DFT results

WC predicts that Mg$_{4}$CaSrSb$_{4}$ (C2/m, no. 12) (remark: doubtful: it includes the strain energy of another functional's geometry) has an energy of mixing from CaMg2Sb2 and SrMg2Sb2 in the P-3m1 structure of 3.818 meV/atom.